Simulation summary

crystal	space group	theory	remark	formation energy [eV/atom]
Mg7S3Te4	No. 160	PBEsol	-	-1.02
Ba4InSn8TlZn6	No. 121	SOGGA	doubtful: it includes the strain energy of another functional's geometry	-0.42
Co2FeMnPb2	No. 26	PBEsol	-	0.43
Co4Ni3	No. 139	PBEsol	-	0.00